When a free-standing 1.19 nm thick (0001) film of Co (space group P63/mmc) (6 atomic layers, with 9.6 N atoms/nm² adsorbed in an ordered layer on the top face) is calculated with PBEsol (remark: not checked against measurements), the surface binding energy per adsorbed N atom with respect to ½ N2 (negative if favourable, not ZPE-corrected) is -0.33 eV. When a free-standing 0.66 nm thick (112) film of NbP (space group I41md) (6 atomic layers, unlike faces with the top one Nb-terminated, with 3.4 N atoms/nm² adsorbed in an ordered layer on the top face) is calculated with RPBE on rescaled r2SCAN geometries (remark: not checked against measurements), the surface binding energy per adsorbed N atom with respect to ½ N2 (negative if favourable, not ZPE-corrected) is -0.64 eV.